Simulation summary

GGA-PBEsol gives ordered LiSn0.5Ge0.5As (P1) an energy of formation of -0.2 eV per atom. TPSS predicts that MgZrNi2 (P4/mmm) has an energy of formation of -0.3 eV per atom. HSE06 predicts that W3Zn2CdGe6 (Fmmm) has an energy of formation of 0.5 eV per atom. rVV10 gives ZrNb2TaS8 (P3m1) an energy of formation of -1.2 eV per atom. GGA-PBEsol predicts that YAlSi (P-6m2) has an energy of formation of -0.7 eV per atom. RPA@r2SCAN gives CaBiAsO6 (P312) an energy of formation of -1.7 eV per atom. r²SCAN predicts that Ti3NbPdPt (I4/mmm) has an energy of formation of -0.5 eV per atom. r²SCAN gives LiRhTe2 (P-3m1) an energy of formation of -0.7 eV per atom. vdW-DF2 predicts that CaIn2S3O (Cm) has an energy of formation of -1.3 eV per atom. GGA-PBEsol predicts that PdNiSi (P42/mmc) has an energy of formation of -0.5 eV per atom. vdW-DF3-opt1 predicts that Ca3Mg (Pm-3m) has an energy of formation of 0.0 eV per atom. r²SCAN gives KPdO6Br (P312) an energy of formation of -0.3 eV per atom. PET-OMat-S (machine-learned potential) gives MoV3C4 (Pmm2) an energy of formation of 0.2 eV per atom. r2SCAN+rVV10 gives Ni2GaSb (P-6m2) an energy of formation of -0.3 eV per atom. r2SCAN+SOC predicts that ordered Mo0.5W0.5SSe (Cm) (remark: doubtful: it includes the strain energy of another functional's geometry) has an energy of formation of -0.8 eV per atom. rVV10 predicts that TaWSSe3 (P3m1) has an energy of formation of -0.7 eV per atom. PET-OMat-S (machine-learned potential) gives CaMg2Ga2 (I4/mmm) an energy of formation of -0.3 eV per atom. LDA predicts that As4SOSe4 (Cm) has an energy of formation of -0.3 eV per atom. GGA-PBEsol predicts that CaBi2O4 (C2/m) has an energy of formation of -1.8 eV per atom. HSE06 gives WZr2S3Se3 (P3m1) (remark: doubtful: it includes the strain energy of another functional's geometry) an energy of formation of -1.1 eV per atom. optPBE-vdW gives Zr4AgCu (Cmmm) an energy of formation of -0.1 eV per atom. optB88-vdW gives Sc2WN4 (Fddd) (remark: doubtful: it includes the strain energy of another functional's geometry) an energy of formation of -1.3 eV per atom. SCAN+rVV10 predicts that MgCd2Se3 (Cmc21) (remark: doubtful: it includes the strain energy of another functional's geometry) has an energy of formation of -0.9 eV per atom. r²SCAN gives ordered GeS0.5Se0.25Te0.25 (Cm) (remark: doubtful: it relaxed to a cell whose proportions differ from the given one's by over 8%) an energy of formation of -0.1 eV per atom.